Calculated properties

Rh3SnB [P4/mbm] by r2SCAN -> Rh-4d N(E_F) per eV per Rh atom 0.26, Sn-5s N(E_F) per eV per Sn atom 0.001, Sn-5p N(E_F) per eV per Sn atom 0.027, B-2p N(E_F) per eV per B atom 0.010
WRuRhPt [Pmmm] by r2SCAN -> mean Bader atomic volume of tungsten 13.0 Å3, mean Bader atomic volume of ruthenium 14.1 Å3, mean Bader atomic volume of rhodium 14.1 Å3, mean Bader atomic volume of platinum 16.4 Å3
GaPOSe3 [P1] by r2SCAN -> formation enthalpy -0.76 eV atom⁻¹
CoIrZnGa [F-43m] by r2SCAN -> average Bader charge of Co 0.13 e, average Bader charge of Ir -1.20 e, average Bader charge of Zn 0.47 e, average Bader charge of Ga 0.60 e